DFT results

Q: What does HISS give for a missing O atom (VO) in monoclinic hafnia [P2$_1$/c, #14] (oxygen site having 4 hafnium neighbours, mean distance 2.20 Å, excess of spin-up over spin-down worth 1 μB at charge -1 and 2 μB at charge -2) (remark: the spin is unsure; the host also self-traps holes; such values missed their lab check)?
A: The vertical emission energy if radiative (hole capture at charge -2) is 5.63 eV.